Calculated properties

With r2SCAN+rVV10, we obtain for wurtzite AlN with B on 16.7% of the cation sites ((0001) film at -1% biaxial strain, one quasi-random Al40B8N48 cell) (remark: not checked against measurements) a vL along c at constant D of 11.19 km/s.